Calculated properties

PBEsol run on hexagonal tungstia [No. 191], at a pressure of 8 GPa finished: relative enthalpy ΔH vs. the P4/ncc polymorph = 111.5 meV per atom